First-principles data

compound & symmetry & system & method & result & experimental value \\
\hline
TaNb4Se2S2 & C2/m & - & r2SCAN+rVV10 & D_calc 8.02 g/cm³; energy above the convex hull of competing phases 31 meV/atom; cohesive energy 6.13 eV atom⁻¹; N(EF) 0.44 per eV per atom & - \\
Fe3Co & P63/mmc & - & r2SCAN meta-GGA & D_calc 8.01 g/cm³; energy above the convex hull of competing phases 230 meV/atom; cohesive energy 4.58 eV atom⁻¹; N(EF) 0.69 per eV per atom & - \\
PbSi23Se48 & C2 & - & rev-vdW-DF2 & D_calc 3.83 g/cm³; energy above the convex hull of competing phases 40 meV/atom & - \\
Fe4AlSi3 & P4/mmm & - & DFT (PBEsol) & D_calc 6.68 g/cm³; energy above the convex hull of competing phases -4 meV/atom; N(EF) 0.41 per eV per atom & - \\
Li3TcN3 & P21/c & - & r2SCAN meta-GGA & D_calc 3.34 g/cm³; energy above the convex hull of competing phases 92 meV/atom; cohesive energy 4.20 eV atom⁻¹ & - \\
MgHf2Pt2 & P4/mbm & - & r2SCAN meta-GGA & D_calc 13.44 g/cm³; energy above the convex hull of competing phases 42 meV/atom; cohesive energy 6.12 eV atom⁻¹; N(EF) 0.63 per eV per atom & - \\
BaCaCu & Cmcm & - & r2SCAN+rVV10 & D_calc 3.72 g/cm³; energy above the convex hull of competing phases 36 meV/atom; cohesive energy 2.88 eV atom⁻¹; N(EF) 0.65 per eV per atom & - \\
Y16Zn7SnS32 & P-43m & - & r2SCANh & D_calc 3.74 g/cm³; energy above the convex hull of competing phases 62 meV/atom & - \\
KAlSiO4 & P31c & - & r2SCAN+rVV10 & D_calc 2.65 g/cm³; energy above the convex hull of competing phases -52 meV/atom; cohesive energy 6.04 eV atom⁻¹ & KAlSiO4 (phase not stated): density = 2.5 g/cm³ \\
FePt2 & I41/amd & - & r2SCAN meta-GGA & D_calc 17.09 g/cm³; energy above the convex hull of competing phases 5 meV/atom; cohesive energy 5.65 eV atom⁻¹; N(EF) 0.65 per eV per atom & - \\
stannite Cu2CdSnSe4 & I-42m & - & r2SCAN meta-GGA & D_calc 5.70 g/cm³; energy above the convex hull of competing phases 7 meV/atom; cohesive energy 3.23 eV atom⁻¹; N(EF) 0.00 per eV per atom & density = 5.778 g/cm³ (stannite, 300 K, X-ray) \\
CaRh2O4 & Pnma & - & r2SCAN+rVV10 & D_calc 6.86 g/cm³; energy above the convex hull of competing phases -53 meV/atom; cohesive energy 5.32 eV atom⁻¹ & - \\
La2FeN3 & Immm & - & r2SCAN+rVV10 & D_calc 7.03 g/cm³; energy above the convex hull of competing phases -19 meV/atom; cohesive energy 5.88 eV atom⁻¹ & - \\
Mg4Ti2C & P-3m1 & no spin & r2SCAN meta-GGA & D_calc 2.67 g/cm³; cohesive energy 3.73 eV atom⁻¹; N(EF) 0.429 per eV per atom & - \\
Ba3Ru2O7 & I4/mmm & - & r2SCAN+U & D_calc 6.98 g/cm³; energy above the convex hull of competing phases 22 meV/atom; N(EF) 0.17 per eV per atom & - \\
Tl2SbSe & P4/mmm & - & r2SCAN+rVV10 & D_calc 9.06 g/cm³; energy above the convex hull of competing phases 202 meV/atom; cohesive energy 2.67 eV atom⁻¹; N(EF) 0.38 per eV per atom & - \\
BiInTe & Pnma & - & r2SCAN meta-GGA & D_calc 6.90 g/cm³; energy above the convex hull of competing phases -7 meV/atom; cohesive energy 2.64 eV atom⁻¹ & - \\
Ca2AuZn5 & Cmcm & - & r2SCAN meta-GGA & D_calc 6.41 g/cm³; energy above the convex hull of competing phases 28 meV/atom; cohesive energy 2.25 eV atom⁻¹; N(EF) 0.43 per eV per atom & - \\
SrMgF4 & Cmc21 & - & r2SCAN meta-GGA & D_calc 3.92 g/cm³; energy above the convex hull of competing phases 18 meV/atom; cohesive energy 5.19 eV atom⁻¹ & SrMgF4 (Cmcm): density = 3.9 g/cm³ (X-ray density, X-ray powder diffraction) \\
MgZn2-type ZrRu2 & - & no spin & r2SCAN meta-GGA & D_calc 9.93 g/cm³; cohesive energy 6.49 eV atom⁻¹; N(EF) 0.953 per eV per atom & - \\
Mg2PbSnP4 & I-4 & - & r2SCAN meta-GGA & D_calc 4.03 g/cm³; energy above the convex hull of competing phases 95 meV/atom; cohesive energy 3.20 eV atom⁻¹ & - \\
In2S3 & R-3c & - & r2SCAN+rVV10 & D_calc 4.91 g/cm³; energy above the convex hull of competing phases 9 meV/atom; cohesive energy 3.67 eV atom⁻¹ & In2S3 (I41/amd): cohesive energy = 3.45 eV per atom (heats of formation); In2S3 (β, I41/amd): density = 4.63 g/cm³ (300 K) \\
Lu2NiAg & Fm-3m & - & r2SCAN meta-GGA & D_calc 10.73 g/cm³; energy above the convex hull of competing phases 68 meV/atom; cohesive energy 4.34 eV atom⁻¹; N(EF) 0.65 per eV per atom & - \\
CaMg4Fe3P16O48 & P-1 & - & r2SCAN+U & D_calc 2.95 g/cm³; energy above the convex hull of competing phases 9 meV/atom & - \\